Calculated properties

formula; symmetry; method; calculated band gap [eV]
CsTlY2Te4; P2/m, no. 10; HSE06 hybrid DFT; 1.94